Simulation summary

At the SevenNet-l3i5 (machine-learned potential) level, ordered Mg0.5Hg0.5S (space group Pmc21) shows a formation energy from the elements of -0.76 eV atom⁻¹.
According to RPA@r2SCAN, PbPtMgLi (space group F-43m) (remark: doubtful: it includes the strain energy of another functional's geometry) has a formation energy from the elements of -0.51 eV atom⁻¹.
According to PET-OMat-S (machine-learned potential), NbAg3S2Se2 (space group Cmm2) has a formation energy from the elements of -0.47 eV atom⁻¹.
According to SCAN+rVV10, Zr2VSi2 (space group P4/mbm) (remark: doubtful: it includes the strain energy of another functional's geometry) has a formation energy from the elements of -0.80 eV atom⁻¹.
According to PBEsol, ZnSc2Sb4 (space group P-4m2) has a formation energy from the elements of -0.52 eV atom⁻¹.
According to r²SCAN, Sr4TaNbO9 (space group P3c1) has a formation energy from the elements of -3.23 eV atom⁻¹.
At the PET-OMAD-S (machine-learned potential) level, ordered In0.8Al0.1Ga0.1P0.6Sb0.4 (space group C2) shows a formation energy from the elements of -0.14 eV atom⁻¹.
According to rev-vdW-DF2, TiZrPtSe6 (space group Cm) has a formation energy from the elements of -0.93 eV atom⁻¹.
At the LDA level, KHgH3 (space group Pm-3m) shows a formation energy from the elements of -0.17 eV atom⁻¹.
According to HSE06, Ba2PbBi2 (space group Ibam) (remark: doubtful: it includes the strain energy of another functional's geometry) has a formation energy from the elements of -0.75 eV atom⁻¹.
According to HSE06, AlIn2P2As (space group P3m1) has a formation energy from the elements of -0.42 eV atom⁻¹.
At the SevenNet-0 (machine-learned potential) level, AuCo7 (space group Fm-3m) shows a formation energy from the elements of 0.14 eV atom⁻¹.
According to HSE06+D3(BJ), SnNbS4 (space group P2/m) has a formation energy from the elements of -0.82 eV atom⁻¹.
At the LDA level, Sn4Ni5Co3 (space group P3m1) (remark: doubtful: it includes the strain energy of another functional's geometry) shows a formation energy from the elements of 0.00 eV atom⁻¹.
According to MACE-MPA-0 (machine-learned potential), SnIn4Ni3 (space group P4mm) has a formation energy from the elements of -0.06 eV atom⁻¹.
According to mBEEF, Sr2YInTe4 (space group P2/m) has a formation energy from the elements of -1.46 eV atom⁻¹.
At the HSE06 level, MoCs2F5 (space group P4/mmm) (remark: doubtful: it includes the strain energy of another functional's geometry) shows a formation energy from the elements of -2.78 eV atom⁻¹.
At the HSE06 level, MoV2Ge2 (space group P4/mbm) shows a formation energy from the elements of -0.20 eV atom⁻¹.
According to LDA, NbRuCoIr (space group F-43m) (remark: doubtful: it includes the strain energy of another functional's geometry) has a formation energy from the elements of 0.15 eV atom⁻¹.
At the r²SCAN level, CuNi6Mn (space group P4/mmm) shows a formation energy from the elements of -0.07 eV atom⁻¹.
According to PBEsol, Cs2GeF6 (space group Fm-3m) has a formation energy from the elements of -2.82 eV atom⁻¹.
At the PET-MAD-S 1.6 (machine-learned potential) level, ScYTe (space group P4/nmm) shows a formation energy from the elements of -1.02 eV atom⁻¹.
According to LDA, Ge2BiSbSe6 (space group Cm) (remark: doubtful: it includes the strain energy of another functional's geometry) has a formation energy from the elements of -0.25 eV atom⁻¹.
At the HSE06 level, Sn6AuPd (space group R-3) shows a formation energy from the elements of -0.10 eV atom⁻¹.
At the SCAN+rVV10 level, Heusler-type trimanganese silicide shows a formation energy from the elements of -0.14 eV atom⁻¹. Experiment gives it a formation enthalpy of -136.8 kJ/mol.
At the LDA level, Hf2VNiSi4 (space group Pmm2) (remark: doubtful: it includes the strain energy of another functional's geometry) shows a formation energy from the elements of -0.44 eV atom⁻¹.
According to r²SCAN, RuIrMnTi (space group P-43m) has a formation energy from the elements of -0.64 eV atom⁻¹.
According to PBEsol, Al4PtCo2 (space group R3m) (R3m ordered phase, 75% dissimilar pairs) has a formation energy from the elements of -0.67 eV atom⁻¹.
According to PBEsol, YCr4Cu3O12 (space group Im-3) has a formation energy from the elements of -1.80 eV atom⁻¹.
According to r²SCAN, Sn2AgSb (space group P4/mmm) has a formation energy from the elements of 0.20 eV atom⁻¹.
According to LDA, ordered Sn2CTe0.5Se0.5 (space group P-6m2) has a formation energy from the elements of 0.74 eV atom⁻¹.
According to r²SCAN, CdAg2SiSTe3 (space group P1) (P1 ordered phase, 50% dissimilar pairs) has a formation energy from the elements of -0.29 eV atom⁻¹.